Computed values

With r2SCAN, we obtain for monoclinic Pr₂Ti₂O₇ a mean Bader basin volume (Pr) of 16.5 Å³, a mean Bader basin volume (Ti) of 7.0 Å³ and a mean Bader basin volume (O) of 13.1 Å³.
With r2SCAN, we obtain for La3Ag9Au2 in Immm a mean Bader basin volume (La) of 23.2 Å³, a mean Bader basin volume (Ag) of 21.2 Å³ and a mean Bader basin volume (Au) of 24.3 Å³.